Calculated properties

SrSnSe2 (R-3m) by PET-OMAD-S (machine-learned potential) → mean atomic volume 28.5 Å^3/atom
Ba$_2$ZrTiO$_6$ (Fm$\bar{3}$m, cubic) by rigid-ion Morse (force field) → mean atomic volume 13.7 Å^3/atom
BeHg$_4$STe$_4$ (Imm2, orthorhombic) by r2SCANh → mean atomic volume 30.3 Å^3/atom
AlB$_4$N$_5$ (I$\bar{4}$m2, tetragonal) by DFT-LDA → mean atomic volume 6.6 Å^3/atom